Calculated properties

According to r²SCAN+rVV10, triclinic C₉H₁₃NO₅ in P1̄ has an average net Bader charge per C atom of 0.59 e, an average net Bader charge per H atom of 0.07 e, an average net Bader charge per O atom of -1.09 e and an average net Bader charge per N atom of -0.78 e.
At the DFT-r2SCAN level, trigonal Sr₅Ru₄O₁₅ (strontium ruthenium oxide) in P3̄c1 shows an average net Bader charge per Sr atom of 1.65 e, an average net Bader charge per Ru atom of 2.08 e and an average net Bader charge per O atom of -1.10 e.
According to DFT-r2SCAN, hexagonal Y₃Rh₉Zn₃Si₂ (yttrium rhodium zinc silicide) in P6̄2m has an average net Bader charge per Y atom of 1.70 e, an average net Bader charge per Rh atom of -0.85 e, an average net Bader charge per Zn atom of 0.29 e and an average net Bader charge per Si atom of 0.82 e.
According to r²SCAN+rVV10, rhombohedral Au₂SnBi intermetallic in R3m has an average net Bader charge per Au atom of -0.67 e, an average net Bader charge per Sn atom of 0.76 e and an average net Bader charge per Bi atom of 0.58 e.
According to r²SCAN+rVV10, monoclinic LuICl₂ in C2/m has an average net Bader charge per Lu atom of 2.07 e, an average net Bader charge per I atom of -0.62 e and an average net Bader charge per Cl atom of -0.72 e.
At the DFT-r2SCAN level, tetragonal Sr₂Pt₄AgAs₃ (strontium platinum silver arsenide) in P4̄m2 shows an average net Bader charge per Sr atom of 1.45 e, an average net Bader charge per Pt atom of -0.70 e, an average net Bader charge per Ag atom of 0.02 e and an average net Bader charge per As atom of -0.05 e.
At the DFT-r2SCAN level, Mn3NiPt12 in P4/mmm shows an average net Bader charge per Mn atom of 1.13 e, an average net Bader charge per Ni atom of 0.54 e and an average net Bader charge per Pt atom of -0.33 e.
At the r²SCAN+U+rVV10 level, monoclinic NiSeO₂ in C2 shows an average net Bader charge per Ni atom of 0.92 e, an average net Bader charge per Se atom of 1.27 e and an average net Bader charge per O atom of -1.09 e.
According to r²SCAN+rVV10, cubic Cs₃HTe in Pm3̄m has an average net Bader charge per Cs atom of 0.74 e, an average net Bader charge per H atom of -0.74 e and an average net Bader charge per Te atom of -1.48 e.
At the DFT-r2SCAN level, monoclinic Co₂Ca₂As₂N in C2/m shows an average net Bader charge per Ca atom of 1.43 e, an average net Bader charge per Co atom of 0.36 e, an average net Bader charge per As atom of -1.05 e and an average net Bader charge per N atom of -1.47 e.
At the DFT-r2SCAN level, tetragonal Mg₅Rh₄Au intermetallic in P4/mmm shows an average net Bader charge per Mg atom of 1.59 e, an average net Bader charge per Rh atom of -1.63 e and an average net Bader charge per Au atom of -1.42 e.
According to DFT-r2SCAN, Ti2AlN in R3m has an average net Bader charge per Ti atom of 1.32 e, an average net Bader charge per Al atom of -0.76 e and an average net Bader charge per N atom of -1.88 e.
According to DFT-r2SCAN, La6Ru2Au in C2/m has an average net Bader charge per La atom of 0.85 e, an average net Bader charge per Ru atom of -1.63 e and an average net Bader charge per Au atom of -1.86 e.
At the DFT-r2SCAN level, hexagonal LaRu₂Ga₃ intermetallic in P6/mmm shows an average net Bader charge per La atom of 1.37 e, an average net Bader charge per Ru atom of -0.74 e and an average net Bader charge per Ga atom of 0.04 e.
According to r²SCAN+rVV10, orthorhombic RbCuUSe₃ (rubidium copper uranium selenide) in Cmcm has an average net Bader charge per Rb atom of 0.81 e, an average net Bader charge per Cu atom of 0.33 e, an average net Bader charge per U atom of 1.95 e and an average net Bader charge per Se atom of -1.03 e.
At the DFT-r2SCAN level, B-type Sm₂O₃ shows an average net Bader charge per Sm atom of 2.15 e and an average net Bader charge per O atom of -1.43 e.
At the r²SCAN+rVV10 level, tetragonal Ba₅Al₄Bi₅ intermetallic in P4nc shows an average net Bader charge per Ba atom of 1.26 e, an average net Bader charge per Al atom of 0.31 e and an average net Bader charge per Bi atom of -1.50 e.
At the DFT-r2SCAN level, Ho3Cu3Sb4 in I-43d shows an average net Bader charge per Ho atom of 1.63 e, an average net Bader charge per Cu atom of -0.49 e and an average net Bader charge per Sb atom of -0.86 e.
According to DFT-r2SCAN, monoclinic Na₃Cr₂PuS₆ (sodium chromium plutonium sulfide) in C2/m has an average net Bader charge per Na atom of 0.86 e, an average net Bader charge per Cr atom of 1.41 e, an average net Bader charge per Pu atom of 1.80 e and an average net Bader charge per S atom of -1.20 e.
At the r²SCAN+rVV10 level, monoclinic KNH₂ in P2₁/m shows an average net Bader charge per K atom of 0.82 e, an average net Bader charge per N atom of -1.34 e and an average net Bader charge per H atom of 0.26 e.
At the DFT-r2SCAN level, triclinic Sr₄Hf₃TiO₁₂ (strontium hafnium titanium oxide) in P1̄ shows an average net Bader charge per Sr atom of 1.62 e, an average net Bader charge per Hf atom of 2.68 e, an average net Bader charge per Ti atom of 2.36 e and an average net Bader charge per O atom of -1.41 e.
According to DFT-r2SCAN, skutterudite Fe₄CeAs₁₂ has an average net Bader charge per Ce atom of 1.59 e, an average net Bader charge per Fe atom of 0.22 e and an average net Bader charge per As atom of -0.21 e.
At the DFT-r2SCAN level, orthorhombic Ca₃Au₂Al₉ intermetallic in Immm shows an average net Bader charge per Ca atom of 1.32 e, an average net Bader charge per Au atom of -2.64 e and an average net Bader charge per Al atom of 0.14 e.
At the DFT-r2SCAN level, monoclinic Ti₆Ni₅Rh intermetallic in C2/m shows an average net Bader charge per Ti atom of 1.31 e, an average net Bader charge per Ni atom of -1.24 e and an average net Bader charge per Rh atom of -1.63 e.
According to DFT-r2SCAN, orthorhombic BaRb₄Si₃O₉ in Ama2 has an average net Bader charge per Rb atom of 0.86 e, an average net Bader charge per Ba atom of 1.63 e, an average net Bader charge per Si atom of 3.30 e and an average net Bader charge per O atom of -1.66 e.
According to r²SCAN+rVV10, monoclinic Cs₂NpSnTe₄ (cesium neptunium tin telluride) in P2/m has an average net Bader charge per Cs atom of 0.75 e, an average net Bader charge per Np atom of 1.71 e, an average net Bader charge per Sn atom of 0.77 e and an average net Bader charge per Te atom of -1.00 e.
According to r²SCAN+rVV10, monoclinic Tl₂PbIn₂Br₆ (thallium lead indium bromide) in C2/m has an average net Bader charge per Tl atom of 0.67 e, an average net Bader charge per Pb atom of 1.18 e, an average net Bader charge per In atom of 0.73 e and an average net Bader charge per Br atom of -0.66 e.
At the DFT-r2SCAN level, orthorhombic Y₂Pd₃Al₅ intermetallic in Ibam shows an average net Bader charge per Y atom of 1.67 e, an average net Bader charge per Pd atom of -2.68 e and an average net Bader charge per Al atom of 0.94 e.
At the DFT-r2SCAN level, orthorhombic Na₂PdSe₂ (sodium palladium selenide) in Cmc2₁ shows an average net Bader charge per Na atom of 0.85 e, an average net Bader charge per Pd atom of 0.01 e and an average net Bader charge per Se atom of -0.85 e.
According to r²SCAN+rVV10, monoclinic CoIrTe₄ (cobalt iridium telluride) in P2/m has an average net Bader charge per Co atom of 0.11 e, an average net Bader charge per Ir atom of -0.43 e and an average net Bader charge per Te atom of 0.08 e.
According to DFT-r2SCAN, monoclinic MgPt₂Sn₂ intermetallic in C2/m has an average net Bader charge per Mg atom of 1.57 e, an average net Bader charge per Pt atom of -1.27 e and an average net Bader charge per Sn atom of 0.48 e.
At the DFT-r2SCAN level, Mg6Pt5Ag in P2/m shows an average net Bader charge per Mg atom of 1.61 e, an average net Bader charge per Pt atom of -1.78 e and an average net Bader charge per Ag atom of -0.78 e.